{"compound": "reaction RuO(dmbd)* → Ru(dmbd)* + O* on Ru(0001)", "system": "dmbd: 2,3-dimethylbutadiene", "method": "optB88-vdW//rev-vdW-DF2", "remark": "the same calculation in rev-vdW-DF2 missed its lab check", "activation barrier relative to the adsorbed reactant [eV]": 0.10}
{"compound": "elementary step SiH2N(CH3)2* + * → N(CH3)2* + SiH2* on Mo(111)", "method": "r2SCAN+rVV10//rev-vdW-DF2", "remark": "the same calculation in rev-vdW-DF2 missed its lab check", "activation barrier relative to the adsorbed reactant [eV]": 0.72}